- Fe4VTa (space group F-43m, no. 216), neutral vacancy on the Ta sublattice, supercell of 24 atoms: LDA (remark: doubtful: the result may owe much to the strain of another method's geometry) total magnetic moment per cell 17.36 Bohr magnetons, maximum site-projected spin moment 1.432 Bohr magnetons
- Rb2AgBiCl6 (space group I4/m), (100) surface, 3.7 Å film: r²SCAN+D3(BJ)-ATM EA 5.41 eV
- SrScAgTe3 (space group P21/m): r²SCAN unit cell dimension a 8.671 Å, lattice constant b 4.332 Å, unit cell dimension c 9.899 Å
- SnAu2SrBa (space group C2, no. 5): HSE06 (remark: doubtful: it includes the strain energy of another functional's geometry) ΔE_mix vs. Immm Ba2Au2Sn and Immm Sr2Au2Sn 8.778 meV/atom
- TiPtAl (space group P63/mmc), neutral Pt vacancy, 36-atom cell: revTPSS N(E) within ~0.4 eV of EF 0.755 states/eV per atom
- ZnMnIn2F6 (space group Fm-3m, no. 225), substitutional Sb on the Mn site, site fraction 1/4: r²SCAN+rVV10 (remark: doubtful: the moment doesn't fit the electron count, so bands are partly filled on this k-mesh) total magnetic moment per cell 14.59 Bohr magnetons, maximum site-projected spin moment 4.417 Bohr magnetons
- AgRh2Zr2 (space group P4/mbm, no. 127), substitutional Nb on the Zr site, site fraction 1/12: r²SCAN+SOC N(E) within ~0.4 eV of EF 0.645 states/eV per atom
- wolframite TaInO4, substitutional Ca on the In site, site fraction 1/4: HSE06 (remark: doubtful: it includes the strain energy of another functional's geometry) substitution energy -0.42 eV